First-principles data

intermetallic VPd3 (space group Pm-3m) / r²SCAN-L (remark: doubtful) / average electron speed at the Fermi level: 2.508 10⁵ m/s
intermetallic ReMn2Ga (space group Fm-3m) / BEEF-vdW / average electron speed at the Fermi level: 2.434 10⁵ m/s / shear modulus (VRH average): 109.3 GPa / isotropic Young's modulus in the Voigt–Reuss–Hill (VRH) scheme: 287.0 GPa / C11: 370.2 GPa / C12: 197.2 GPa / C44: 127.9 GPa
Si2BGe (space group C2/m), on the lattice of Si2CGe / LAK / average electron speed at the Fermi level: 8.546 10⁵ m/s
USn (space group R-3m), +2.4% uniaxial strain along [0001], other dimensions held / DFT-r2SCAN (remark: doubtful) / average electron speed at the Fermi level: 3.237 10⁵ m/s
lutetium zirconium silicide LuZrSi2 (space group Amm2) / DFT-HSE06 / average electron speed at the Fermi level: 5.211 10⁵ m/s / shear modulus (VRH average): 84.39 GPa / isotropic Young's modulus in the Voigt–Reuss–Hill (VRH) scheme: 206.3 GPa / Poisson's ratio (Hill): 0.222 / polycrystalline longitudinal sound velocity: 5.737 km/s / transverse wave speed cT in a polycrystalline solid: 3.428 km/s
magnesium nickel nitride MgNiN (space group P4/mmm) / WC / average electron speed at the Fermi level: 3.367 10⁵ m/s
scandium tungsten boride ScWB2 (space group Amm2), on the lattice of TiWB2 / DFT-r2SCAN (remark: doubtful) / average electron speed at the Fermi level: 5.471 10⁵ m/s
NiAs-type ScTe, -0.8% uniaxial strain along [11-20] / MS2 (remark: doubtful) / average electron speed at the Fermi level: 3.323 10⁵ m/s
intermetallic RuIr3 (space group Pm-3m) / DFT-HSE06 (remark: doubtful) / average electron speed at the Fermi level: 9.018 10⁵ m/s
HfPo (space group F-43m) / DFT-PBEsol (remark: doubtful) / average electron speed at the Fermi level: 2.402 10⁵ m/s
intermetallic W3In (space group P4/mmm) / HISS (remark: doubtful) / average electron speed at the Fermi level: 5.257 10⁵ m/s
CaAl2Sb (space group P4/mmm), on the lattice of CaIn2Sb / DFT-r2SCAN (remark: doubtful) / average electron speed at the Fermi level: 7.407 10⁵ m/s
MoPt3 (space group Pm-3m), -1.5% biaxial strain in the (001) plane / DFT (LDA) (remark: doubtful) / average electron speed at the Fermi level: 2.852 10⁵ m/s
hafnium nitride HfN (space group P6_3/mmc) / GW (G₀W₀@PBE) (remark: doubtful) / average electron speed at the Fermi level: 7.110 10⁵ m/s
intermetallic ZrV2 (space group P6/mmm) / AM05 (remark: doubtful) / average electron speed at the Fermi level: 2.500 10⁵ m/s
IrCo3 (space group Pm-3m) / rMS-RPBEl / average electron speed at the Fermi level: 3.894 10⁵ m/s / maximum atom-resolved spin moment: 1.919 Bohr magnetons